Computed values

When GaNi<sub>2</sub>Y<sub>4</sub>Zn (R-3m) is calculated with DFT (r2SCAN), the volume is 21.0 Å³ per atom.
We ran PBEsol+D3(BJ) on H<sub>4</sub>Si (C2/c) (pressurized to 8 GPa) and found that its volume is 7.1 Å³ per atom.